First-principles data

formula & space group & system & method & remark & result \\
\hline
Al$_{3}$LiGeSb$_{2}$ & Imm2, No. 44 & - & HSEsol & - & energy of formation -0.26 eV/atom \\
Ga$_{2}$AuCuTe$_{4}$ & I$\bar{4}$, No. 82 & temperature: 300 & Boltzmann equation in PET-MAD, on a structure that the potential relaxed and DFT didn't & - & share of the lattice thermal conductivity that is tunnelling between modes at 300 K by the Boltzmann equation in a learned potential 16.13 %; share of the heat-carrying phonons' scattering that is by four-phonon collisions at 300 K by the Boltzmann equation in a learned potential 20.7 %; free path beyond which half of the heat is carried at 300 K by the Boltzmann equation in a learned potential 6.6 nm; lattice thermal conductivity along a at 300 K by the Boltzmann equation in a learned potential 0.74 W/(m K); lattice thermal conductivity along b at 300 K by the Boltzmann equation in a learned potential 0.74 W/(m K); lattice thermal conductivity along c at 300 K by the Boltzmann equation in a learned potential 0.61 W/(m K) \\
CO$_{2}$ & R$\bar{3}$m, No. 166 & - & HSE & - & calculated band gap 8.49 eV \\
Be$_{4}$Ac$_{3}$SmO$_{10}$ & P1, No. 1 & - & r²SCAN & without LO-TO splitting & top optical phonon 860 cm-1 \\
Ba3SnTe4Br2 & Cmc21 & - & r²SCAN & - & energy of formation -1.67 eV/atom \\
alpha-VNaO$_{2}$ & - & - & HSE & - & calculated least direct gap 3.01 eV \\
Ta$_{3}$Zr$_{8}$SbO$_{26}$ & Pnc2, No. 30 & - & r²SCAN & - & energy of formation -3.35 eV/atom \\
P$_{4}$Se$_{3}$ & R3m, No. 160 & - & r²SCAN & - & shear modulus 4 GPa; Young's modulus 9 GPa \\
Nb$_{12}$Ta$_{6}$Bi$_{4}$O$_{13}$ & P4/mmm, No. 123 & - & r²SCAN & - & energy above competing phases 63 meV/atom; cohesive energy 6.48 eV/atom; states at Fermi level 0.41 per eV per atom \\
MgCd2PI3 & Pm & - & a fit to the RPA's screening (on r2SCAN's bands) & - & inverse range of the screening 1.13 Å⁻¹ \\
Al$_{2}$YN$_{3}$ & Cmc2$_{1}$, No. 36 & - & an optimally tuned hybrid with spin-orbit coupling & - & calculated band gap 3.89 eV \\
ZnBaSi$_{5}$ & Pnma, No. 62 & - & r²SCAN & - & bulk modulus 72 GPa \\
Ti$_{2}$SiC & P6$_{3}$/mmc, No. 194 & spin-orbit: if heavy & r²SCAN & - & resistivity at 300 K of a square wire 8 nm wide in r2SCAN, with any correction for spin-orbit coupling 26.8 μΩ cm \\
SnNa$_{3}$Cl$_{7}$ & Cm, No. 8 & - & r2SCAN+rVV10 & - & net moment 0.00 μB/atom \\
Sc$_{4}$Si$_{3}$ & I$\bar{4}$3d, No. 220 & - & r²SCAN & - & energy of formation -0.77 eV/atom \\
RhTe & R$\bar{3}$m, No. 166 & - & vdW-DF-cx & - & net moment 0.00 μB/atom \\